PBEsol gives Si: the Si(001) surface with 1 C, 1 O and 2 H added, and 1 Si removed, structure 91c06b an E − E_initial of 0.02 eV.